DFT results

| Compound | Symmetry | System | Theory | Remark | Result |
|---|---|---|---|---|---|
| the reaction CO* → C* + O* on Rh(211) precovered with 5.6 C per nm² | - | 1.07 nm² cell | harmonic transition-state theory on RPBE//rev-vdW-DF2 | the surface itself rearranges; the layer has a lower arrangement that the search missed; the layer rearranges into a lower form than its reference | 200 °C forward rate constant, log10(k/s⁻¹) -19.8; 300 °C forward rate constant, log10(k/s⁻¹) -14.3; 400 °C forward rate constant, log10(k/s⁻¹) -10.4; 300 °C reverse rate constant per site at unit coverages, log10(k/s⁻¹) 1.4 |
| pristine CoSi2(111) slab with Si-Co-Si trilayer termination after Br adsorption at 0.9 per nm² | - | reaction Br(g) → Br(surface), 1.10 nm² cell | r²SCAN+rVV10 | not checked against measurements | average reaction energy from zero to this coverage -3.06 eV |
| Si(001)-2×1 surface without adsorbates | - | band of the antisymmetric C-H stretch of CH3 bonded to Ge (2 modes per cell) at the reacting site after the step GeH3CH3(g) → GeH2CH3* + H* (at the two atoms of one dimer (bare Si and bare Si)), 2.4 nm² cell | PBEsol | the product may have lower forms | intensity-weighted average harmonic wavenumber 3057 cm-1 |
| Pt2Al3 | P-3m1 | free-standing 3.11 nm thick (0001) film, 30 atomic layers, both faces Al-terminated and cut 0.97 Å above the next Pt layer, 300 K, current along [1-100] | PBEsol on rescaled r²SCAN geometries | not checked against measurements | conductance per unit width in the ballistic limit (Fermi energy shifted by -0.2 eV) 20.5 G₀/nm; conductance per unit width in the ballistic limit (Fermi energy shifted by -0.1 eV) 20.0 G₀/nm; conductance per unit width in the ballistic limit (Fermi energy shifted by +0.1 eV) 17.6 G₀/nm; conductance per unit width in the ballistic limit (Fermi energy shifted by +0.2 eV) 16.4 G₀/nm |
| CF3/Ir(100) | - | - | optB88-vdW//rev-vdW-DF2 | the same calculation in rev-vdW-DF2 missed its lab check | formation energy E_f with respect to gaseous HF, CH4 and H2 1.82 eV |
| gallium nitride | - | Mn-N pair (Mn_Ga–N_i), charge -1, spin 2, about Cs symmetry, nucleus: Ga with 5 N at 1.93 to 2.03 Å, 3.16 Å from the atom with the most spin | DD-PBE0 on HSE06 geometries | the isotropic part lacks core polarization | ⁶⁹Ga isotropic hyperfine coupling 21.1 MHz; b(⁶⁹Ga) (axial hf term, A∥ = a + 2b) 1.33 MHz |
| rhombohedral bismuth telluride | R-3m | Na interstitial (Na_i), in the growth that favours it most, with chemical potentials relative to the elements of -1.67 eV for Na | r²SCAN+rVV10 with HSE06 band edges + a hydrogenic model with r²SCAN's band mass | a lower state may be missing; not checked against measurements | E_form at the VBM (q = 0) 0.81 eV |
| non-polar orthorhombic (Pbcn) Hf0.75Zr0.25O2 with Ge on 3.12% of the cation sites | - | stress-free, one quasi-random Hf23Zr8GeO64 cell | r2SCAN | not checked against measurements | computed bandgap energy (counting any defect levels) 4.61 eV |
| amorphous phase of InGaZnO4 (3 K/ps quench) | - | O atom (of a hydroxyl; neighbours Ga at 1.88 Å (which has 4 O), Zn at 2.09 Å (4 O), Zn at 2.39 Å (4 O); H at 0.974 Å; 0.97 Å from the defect) at interstitial H (charge +1; as a hydroxyl; nearest metals Zn at 2.6 Å, Ga at 2.6 Å, Zn at 2.7 Å, In at 2.8 Å and In at 3.2 Å) | LAK with a full core hole on r²SCAN geometries | such values missed their lab check; a learned potential made the glass; includes a lasting rearrangement of the glass | change in oxygen K-edge X-ray absorption onset energy from that of the same atom without the defect 1.80 eV; change in oxygen K-edge X-ray absorption centroid energy from that of the same atom without the defect 0.80 eV |
| wurtzite AlN co-doped with Mg (8.33% of cation sites) and Zr (8.33% of cation sites) | - | (0001) film at 0% biaxial strain, one quasi-random Al40Mg4Zr4N48 cell, uniform polarization reversal through the layered hexagonal structure | r²SCAN+rVV10 | this method missed its lab check; real films switch at far lower fields | intrinsic switching field from the maximum slope of the energy path, forward 29.3 MV/cm; backward intrinsic coercive field (maximum-slope estimate from the switching path) 28.6 MV/cm |
| a-In–Ga–Zn–O with cation ratio In:Ga:Zn = 2:1:3 | - | O atom (bonded to 1 In, 1 Ga and 1 Zn; 2.76 Å from the defect) at an O vacancy holding one H (charge -1; as H on metal; the missing O was bonded to 1 In and 2 Zn; nearest metals Zn at 1.2 Å, In at 1.8 Å, Zn at 2.0 Å, Zn at 3.2 Å and Zn at 3.3 Å) | r2SCAN | such values missed their lab check; a learned potential made the glass; it may ionize in a larger cell; metals trap two of the electrons, and in HSE06 such forms are almost never as stable as charge +1 | ¹⁷O quadrupole coupling constant (C_Q) 4.53 MHz; EFG asymmetry parameter η 0.59 |
| hydroxylated α-cristobalite SiO2(101) (single silanols, 4.9 OH/nm²) | - | reaction O-H* + AlH3(NEtMe2) → O-AlH2(NEtMe2)* + H2 (first ligand exchange), 1.63 nm² cell | transition-state theory on HSE06-D3(BJ)//r²SCAN+rVV10 | r2SCAN+rVV10 missed its lab check on barriers | lg(k/s⁻¹) for passage over the barrier from the adsorbed state at 100 °C 5.6; lg(k/s⁻¹) for passage over the barrier from the adsorbed state at 200 °C 6.9; lg(k/s⁻¹) for passage over the barrier from the adsorbed state at 300 °C 7.8; lg(k/s⁻¹) for passage over the barrier from the adsorbed state at 400 °C 8.5 |
| HF/α-Al2O3(1-102) adsorption system (6.6 molecules nm⁻², initially clean surface) | - | reaction HF(g) → HF(surface, split or whole), 1.22 nm² cell | (RPA+rSE)@PBEsol//r²SCAN+rVV10 | not checked against measurements | average reaction energy from zero to this coverage -2.17 eV |
| β-Si3N4(10-10) with surface group densities of 4.5 nm⁻² for NH2 and 4.5 nm⁻² for NH | - | etch step (*N)SiF3 + HF(g) → *NH + SiF4(g) (HF breaking the last Si-N back bond, with a neighbouring group of the surface as the proton's relay; once the site has reacted with 2 HF; the site also has a dative bond to *NH2), 1.32 nm² cell | HSE06-D3(BJ)//r²SCAN+rVV10 | - | computed energy gap Eg of the thin slab with its surface states prior to the reaction 4.70 eV; vacuum-aligned HOMO level of the starting slab -5.64 eV; E_LUMO − E_vac of the slab before reaction -0.94 eV; computed thin-slab band gap including surface states after the reaction step and removal of any gaseous product 4.59 eV; top of the slab's occupied states relative to vacuum at the end of the step, with any evolved gas removed -5.48 eV; bottom of the slab's unoccupied states relative to vacuum at the end of the step, with any evolved gas removed -0.89 eV |
| wet-etch step in which aqueous HF2⁻ breaks the Sc-O bond of the Sc2O3 cluster model ScF2(H2O)-OSc(OH)2(H2O) | - | 3 further explicit waters, etchant at 1 mol/L, a path on which the metal first binds the new group | LC-ωPBE-D3(BJ)/SMD//B3LYP-D4 | this method missed its lab check; the metal has fewer neighbors than in many solids, so may react far more easily than its film; the metal may hold too few waters; ωB97M-V's barriers on metals are below measured ones; forms with a further bridge, which can be much lower, were left out | Gibbs free energy of activation ΔG‡ at 25 °C for the greatest climb from the reactants or any previously reached minimum 35.4 kJ mol⁻¹; log10 of the per-bond transition state theory rate in s⁻¹ at 25 °C in 1 M etchant 6.6 |
| 2H-phase MoTe2 (P63/mmc) with 6.25% substitution of O for Te (dopant density 1.6×10²¹ cm⁻³) | - | bulk layered crystal, periodic array of neutral dopants, at the undoped r2SCAN+rVV10 lattice, no spin-orbit coupling | r²SCAN on r²SCAN+rVV10 geometries | not checked against measurements | EC,K − E_CBM (undoped host) 0.139 eV; change on doping in the energy of the conduction valley at K relative to the band edge -0.257 eV; depth of the K hole valley below the top of the valence band in the undoped host 0.071 eV; doping-induced change in the depth of the K valence valley below the VBM 0.321 eV |
| S on O's site near the interface of amorphous HfO2 on monolayer WS2 | - | 3.0 Å into the amorphous HfO2 from interface 1, at a site bonded to 3 Hf, Fermi level at the VBM of monolayer WS2, against orthorhombic S8 and O2 molecules | HISS | one site in one model; not checked against measurements | formation energy (q = 0) 4.39 eV |
| baddeleyite-type hafnium oxide | - | Si-W pair (SiHf–WHf), charge -1, spin 1/2, about C1 symmetry, nucleus: Hf with 7 O at 2.05 to 2.26 Å, 3.37 Å from the atom with the most spin | r²SCAN on HSE06 geometries | may be spin-contaminated | atomic spin population (Voronoi partitioning) 0.007 electrons |
| interstitial Si near the interface of SiO2 on Si3N4 | - | 2.4 Å into the amorphous Si3N4 from interface 1, bonded to 2 N + 1 O + 1 Si at charge +2, bonded to 2 N + 1 Si at charge -2 | HISS | one site in one model; a metastable level in HSE06; includes a wider rearrangement of the stack; the defect moves or rebonds away from this site; its depth differs with its charge; the same calculation in HSE06 missed its lab check | 0/-1 CTL referenced to the VBM of amorphous Si3N4 3.91 eV; -1/-2 CTL referenced to the VBM of amorphous Si3N4 3.93 eV |
| amorphous In-Ga-O with In:Ga = 3:1 | - | In atom (with a share of the trapped electrons; neighbours O at 2.09, 2.15 and 2.32 Å; nearest metal In at 2.85 Å; 3.81 Å from the defect) at interstitial H (charge -1; as a hydroxyl; nearest metals In at 2.5 Å, In at 2.5 Å, In at 2.6 Å, In at 2.8 Å and In at 3.2 Å) | r2SCAN | such values missed their lab check, which had only other elements; a learned potential made the glass; metals trap two of the electrons, and in HSE06 such forms are almost never as stable as charge +1; includes a lasting rearrangement of the glass | ¹¹⁵In quadrupole coupling C_Q (eQV_zz/h) 346 MHz; EFG asymmetry parameter η 0.06 |
| a-In–Ga–Zn–O with cation ratio In:Ga:Zn = 3:1:1 | - | In atom (bonded to 6 O; 3.68 Å from the defect) at an O vacancy (charge +2; the missing O was bonded to 2 In and 1 Ga; nearest metals Ga at 2.1 Å, In at 2.2 Å, In at 2.3 Å, In at 3.2 Å and Zn at 3.3 Å) | LAK on r²SCAN geometries | such values missed their lab check, which had only other elements; a learned potential made the glass; includes a lasting rearrangement of the glass | ¹¹⁵In quadrupole coupling C_Q (eQV_zz/h) -257 MHz |
| fluorinated w-ZnO(10-10), 11.9 F nm⁻² | - | surface Zn atom (bonded to 2 F and 2 O, and to Br of the adsorbate; 2.6 Å below the adsorbate-free surface's top heavy atom) beside reacted HBr (split into Br (on Zn) and H (on O)), coverage 0.75 per nm² | HSE06 ΔSCF on r²SCAN+rVV10 geometries | its lab check passed, but had no case like this; the surface is metastable, as it has a lower form; other products may be lower | XPS chemical shift of Zn 2p3/2 from the substrate component 0.64 eV |
| the gas-phase oxidative addition Pt(CH3)2(CO) + CH3OH → PtH(CH3O)(CH3)2(CO) | - | - | r²SCAN-D4//ωB97X-D3(BJ) | the same calculation in ωB97M-V missed its lab check on activation energies | ΔH‡ (298 K, singlet path, vs. separated reactants) 77.6 kJ mol⁻¹ |
| silylation channel of the gas-phase VCl4 + SiHCl3 reaction leading to V(SiCl3)Cl3 + HCl | - | - | PBE0-D3(BJ)//ωB97X-D3(BJ) | not checked against measurements | ΔrH(298 K) 98.7 kJ mol⁻¹ |